Simulation summary

compound; symmetry; system; method; surface energy γ [J m⁻²]
Al3GaP4; Cm; (010) surface, 7.7 Å film; PBEsol; 0.86
ScCu3In2O6; C2/m; (010) surface plane, film 4.9 angstroms in thickness; PET-MAD-S 1.6 (machine-learned potential); 1.13